DFT results

hydroxylated wurtzite ZnO(0001) (5.6 bridging OH/nm²), Ta atom (in Cl4Ta; bonded to 4 Cl, and to 2 O of the surface) of reacted TaCl5 (split into Cl4Ta (on O and Zn) and Cl (on Zn)), at a coverage of 0.92/nm² | r2SCAN ΔSCF on r2SCAN+rVV10 geometries (remark: not checked against measurements; the slab has an unscreened polarization field; other products may be lower; less sure for a transition metal in a compound) | ΔBE_initial(Ta 4f7/2) vs. Ta bonded to 5 Cl in TaCl5(g) -3.21 eV